Computed values

crystal	space group	method	formation energy [eV per atom]
Sr4Cu4Cd	P-3m1	r²SCAN	-0.08